DFT results

[r2SCAN+rVV10 + harmonic transition-state theory] O vacancy near the interface between amorphous Al2O3 and monolayer WSe2, Al2O3 on top, 3.2 Å into the amorphous Al2O3 from interface 1, total charge +1, reaction: H in the O vacancy → the vacancy + H on a nearby anion (remark: one path at one site in one model; an end point may not be fully relaxed; may include a change elsewhere in the stack; a higher saddle may be missing; only H's modes are counted; no tunnelling; not checked against measurements): k_H/k_D for the forward reaction at 125 °C = 0.7, k_H/k_D for the forward reaction at 400 °C = 0.9, ratio of reverse rate constants for H and D, k_r(H)/k_r(D), at 125 °C = 1.7, ratio of reverse rate constants for H and D, k_r(H)/k_r(D), at 400 °C = 1.5
[r2SCAN meta-GGA] monoclinic (P21/c) ZrO2 with Ba on 3.12% of the cation sites and Mo on 3.12% of the cation sites, stress-free, one quasi-random Zr30BaMoO64 cell: tr(ε^S)/3 (static, relative) = 22.1, lowest eigenvalue of the clamped static dielectric tensor = 17.8, ε_2^S (static, ε_1^S ≤ ε_2^S ≤ ε_3^S, principal values) = 23.3, greatest principal value of the static relative permittivity tensor at zero strain change = 25.2
[HSE06 hybrid DFT] Ge self-diffusion in bulk diamond-cubic Ge, charge state of the defect: 0 (remark: not checked against measurements): migration barrier of the Ge vacancy = 0.20 eV, migration barrier of the Ge self-interstitial = 0.74 eV
[harmonic transition-state theory on rev-vdW-DF2] the reaction Ru(Me-amd)2(CO)2* → Ru(CH3NC(CH3)NCH2)(Me-amd)(CO)2* + H* on Al-terminated RuAl(100) precovered with 2.5 CH3 per nm², 1.61 nm² cell, Me-amd: N,N'-dimethylacetamidinate (remark: this method missed its lab check on clean surfaces' barriers; the barrier may be far too high, as the path may not begin at the reactant's lowest pose; may be too fast, as any rise to the separated fragments isn't counted): 200 °C forward rate constant, log10(k/s⁻¹) = -1.4, 300 °C forward rate constant, log10(k/s⁻¹) = 1.3, 400 °C forward rate constant, log10(k/s⁻¹) = 3.1
[HSE06 hybrid DFT] monoclinic HfO2, La replacing Hf, charge +2, spin 3/2, about C1 symmetry, nucleus: Hf with 7 O at 2.00 to 2.31 Å, 7.45 Å from the atom with the most spin (remark: a lower, rearranged state exists; the isotropic part lacks core polarization): isotropic hyperfine coupling constant of ¹⁷⁷Hf = -8.00 MHz, axial part (A∥ − A_iso)/2 of the ¹⁷⁷Hf hyperfine tensor = 0.40 MHz
[RPBE//rev-vdW-DF2] reaction TiCpCl3* → TiCl3* + (Cp)* on Si-terminated C54-TiSi2(111) precovered with 3.7 N(CH3)2 per nm², 1.36 nm² of surface per periodic cell (remark: the surface itself rearranges; the layer rearranges into a higher form than its reference, and a lower one may exist; a lower path may have been missed; only an estimate, as no saddle converged; the reactant is unbound in this method, so this means little): forward activation barrier from the adsorbed reactant = 4.14 eV
[r2SCAN meta-GGA] amorphous phase of In-Ga-Zn-O with 1:4:1 cation stoichiometry, O atom (bonded to 1 In and 2 Ga at 1.86 to 2.19 Å), pristine, quenched model 7 (remark: such values missed their lab check; a learned potential made the glass): C_Q(¹⁷O) = -2.63 MHz, asymmetry parameter η of the electric field gradient tensor = 0.86
[ωB97X-D3(BJ)] first-order saddle point on the gas-phase ligand-exchange pathway from TaH3F2 + SiH4 to TaH4F + SiH3F, reaction path with spin multiplicity 1: imaginary-mode wavenumber (magnitude) = 273 cm^-1, Ta–Si bond length (additional bond between the reactants) = 2.68 Å, bond order (Mayer) of the additional Ta···Si bonding interaction between the reactants = 0.36, Ta–H bond length (additional bond between the reactants) = 2.22 Å, bond order (Mayer) of the additional Ta···H bonding interaction between the reactants = 0.17, Hirshfeld charge of the first reactant fragment = -0.13 e
[PBE0-D3(BJ)/SMD//B3LYP-D4] aqueous reaction SiF3-N(SiH3)2 + OH⁻ (Si–N scission, SiN_x cluster model), microsolvated by 4 extra waters, 1 mol/L etchant, associative route, not the most favorable path found (remark: this method missed its lab check; rough, as a constrained structure stands in for a saddle; ωB97M-V's Si-N barriers are far below those from measured etch rates): free energy of activation ΔG_act (25 °C, max. rise from reactants or any prior minimum) = 73.5 kJ/mol
[transition-state theory on rev-vdW-DF2//r2SCAN+rVV10] AlN(0001) surface with spectator H adatoms away from the reaction site, reaction GaCl(g) + NH2* → NH(GaHCl)* (insertion in a surface bond) at a surface Al atom, fractional H surface coverage 0.75, Al-H at a neighbouring site, slab supercell with 1.00 nm² surface area per side (remark: not checked against measurements; a lower path may exist; the surface rearranged as it relaxed): log₁₀ of the rate of crossing the barrier from the gas, per free site, in s⁻¹, at p = 1 Torr and T = 1100 °C = 0.6, log₁₀ of the rate of crossing the barrier from the gas, per free site, in s⁻¹, at p = 1 Torr and T = 1350 °C = 0.9, log₁₀ of the rate of crossing the barrier from the gas, per free site, in s⁻¹, at p = 1 Torr and T = 1600 °C = 1.1, log₁₀ of the first-order rate constant for reaction from the adsorbed state, in s⁻¹, at 1100 °C = 4.4, log₁₀ of the first-order rate constant for reaction from the adsorbed state, in s⁻¹, at 1350 °C = 5.7, log₁₀ of the first-order rate constant for reaction from the adsorbed state, in s⁻¹, at 1600 °C = 6.7
[r2SCAN on PBEsol geometries] CuAl2 intermetallic in I4/mcm, No. 140, randomly distributed substitutional Si on Al sites, Al-site fraction 9%, overall site fraction 6.2/100: electronic density of states at the Fermi energy, N(E_F) = 0.29 states/(eV atom)
[rev-vdW-DF2] α-cristobalite SiO2(101) surface with 4.9 single silanol groups per nm², band of the Hf-O stretch of OH bonded to Hf (one mode per cell) at the reacting site before the step O-HfCl2(OH)* + H2O → O-HfCl(OH)2* + HCl (earlier: HfCl4 binds at O-H and loses Cl as HCl, then H2O replaces the grafted group's Cl with OH, releasing HCl), cell covering 1.6 square nanometres (remark: such values missed their lab check in r2SCAN+rVV10; less sure, as it couples to atoms that were held): harmonic frequency ω = 561 cm^-1
[HSE06 (partly with r2SCAN force constants) + T-matrix] zincblende GeSi in F-43m, No. 216, interstitial Mg atom, ordered approximant, net defect charge +2 e (remark: not checked against measurements; the real, disordered material conducts heat much less well): lowest phonon scattering resonance frequency (sharp or broad) from phase-shift analysis = 4.8 THz
[r2SCAN+rVV10 on rescaled r2SCAN geometries] MoN in Pnma, interstitial Br, Br takes a site of N and pushes that atom out, under 1 bar of Br2, if no compound forms (remark: not checked against measurements; the defect's cell may have distorted, which slightly raises its energy; the small cell strains the interstitial, raising its energy): log10 of the bromine solubility (atoms per host atom) at 100 °C = -112.2, log10 of the bromine solubility (atoms per host atom) at 400 °C = -64.5, log10 of the bromine solubility (atoms per host atom) at 800 °C = -42.3
[HSE06-D3(BJ)//r2SCAN+rVV10] unpassivated In0.5Ga0.5As(110) surface, etch step *GaBr2 + HBr(g) → *GaBr2-Br + H (on 1 As), where Br is shared with In (HBr splitting its H-Br bond; once the site has reacted with 2 HBr), computational cell spanning 1.46 nm² in the surface plane (remark: not checked against measurements; the alloy is an ordered stand-in; the molecule first splits at other atoms): reaction barrier with an intermediate as the reference = 1.12 eV, transition-state energy relative to the separated reactants = -0.27 eV, backward barrier from a reaction intermediate = 1.36 eV
[DD-RSH-CAM] gallium aluminum phosphide GaAl3P4 in P-43m, No. 215, Sb replacing Al, ordered phase of the alloy: d_min(Sb–P), q = +2 = 2.48 Å, off-centre displacement of the Sb atom at charge +2 = 0.00 Å, d_min(Sb–P), q = 0 = 2.60 Å, off-centre displacement of the Sb atom at charge 0 = 0.14 Å, d_min(Sb–P), q = -1 = 2.57 Å, off-centre displacement of the Sb atom at charge -1 = 0.81 Å
[r2SCAN with half a core hole] amorphous phase of In-Ga-Zn-O with 1:3:2 cation stoichiometry, O atom (neighbours Ga at 1.85 Å (which has 4 O), Zn at 1.99 Å (4 O), In at 2.10 Å (5 O); 2.66 Å from the defect) at an O vacancy (charge 0; the missing O was bonded to 1 In, 1 Ga and 2 Zn; nearest metals Ga at 1.5 Å, Zn at 1.5 Å, Zn at 2.3 Å, In at 2.7 Å and Ga at 3.4 Å), broadening width 1 eV, energies corrected to reproduce the experimental peak in ZnO (remark: not checked against measurements; a learned potential made the glass): absolute height of the 1st of 3 peaks in the oxygen K-edge absorption spectrum = 1.08 Mb, σ_peak (O K-edge, 2nd of 3 peaks) = 1.03 Mb, O K-edge XAS peak height (absolute cross section, 3rd of 3 peaks) = 0.97 Mb
[HSE06 hybrid DFT] an N vacancy near the interface of SiO2 on Si3N4 (model 2), 4.9 Å into the amorphous Si3N4 from interface 2, at a site bonded to 3 Si (remark: one site in one model; the carrier is trapped on other atoms nearby; its rebonding leaves an atom further out short of a bond; this method missed its lab check): disproportionation energy U_eff for 2 D^q → D^(q+1) + D^(q−1), q = +2 = -0.74 eV
[LAK on r2SCAN geometries] amorphous In-Ga-O with In:Ga = 1:5, Ga atom (neighbours O at 1.82, 1.83, 1.83 and 1.84 Å; nearest metal Ga at 2.83 Å; 2.02 Å from the defect) at an O vacancy (charge +2; the missing O was bonded to 3 Ga; nearest metals Ga at 2.0 Å, Ga at 2.0 Å, Ga at 2.3 Å, Ga at 2.8 Å and Ga at 3.0 Å) (remark: such values missed their lab check; a learned potential made the glass): nuclear quadrupole coupling constant C_Q of ⁷¹Ga = 23.6 MHz, asymmetry parameter η of the electric field gradient tensor = 0.63
[r2SCAN-D4/SMD//B3LYP-D4] the aqueous oxidation of the Ge-H bond of Ge(SiH3)3-H (a cluster model of SiGe) by H2SO5, 3 further explicit waters, etchant at 1 mol/L, its parts already together, one-step oxidation (remark: this method missed its lab check): ΔG(separated reactants → reactant complex) at 25 °C = 39.3 kJ/mol, Gibbs free energy of activation relative to the separated reactants at 25 °C (Ge–O and H–O forming, Ge–H and O–O breaking, 2 H transferred) = 63.0 kJ/mol, relative Gibbs energy of the post-reaction complex (25 °C, separated reactants as zero) = -349.3 kJ/mol
[DD-RSH-CAM] zircon (ZrSiO4), interstitial Au atom (remark: the guest may have taken a host atom's site): d_min(Au–Si), q = -1 = 2.30 Å
[rev-vdW-DF2] sublimation 1/2 Al2(hmds)2(Me)2(NH2)2(s) → AlC7H23N2Si2(g), hypothetical molecular crystal built by substitution into the Ga analogue's structure, P21/c, 2 f.u. per primitive cell (remark: this method missed its lab check on differences between like compounds; this functional's sublimation energies depend on the pseudopotentials): magnitude of the static lattice energy (vibrations neglected) = 188.5 kJ/mol, heat of sublimation at 298 K = 180.8 kJ/mol
[B3LYP-D4/C-PCM with no outer waters] aqueous [Sb(C2O4)(OH)4]⁻ ion, octahedral, singlet, ligand bound by 2 carboxyl O; ligand, in any protonation state: oxalate: Sb–O_carboxyl bond distance = 2.110 Å, shortest distance from Sb to a coordinated hydroxide oxygen = 1.981 Å, d_max(Sb–OH) = 1.988 Å
[r2SCAN molecular dynamics] β-phase Si3N4(0001) with NH2 at 6.0 and NH at 6.0 per nm², following replacement of 4.0 NH2 per nm² with F, one impact of a neutral 50 eV Ar atom, incidence along the normal, b = 0.54 Å to H at height 0.8 Å above the top and b = 0.95 Å to N at the top, aimed 0.1 Å from the highest Si atom, slab at 0 K, depths referenced to the host's highest atom, positive below, negative above (remark: one trajectory, not a mean): projectile nearest-neighbour distance after 29.5 fs = 1.62 Å, projectile nearest-neighbour distance after 31.7 fs = 1.59 Å, projectile nearest-neighbour distance after 57.2 fs = 2.04 Å, projectile nearest-neighbour distance after 74.9 fs = 2.63 Å, projectile nearest-neighbour distance after 92.5 fs = 3.07 Å, projectile nearest-neighbour distance after 126 fs = 3.62 Å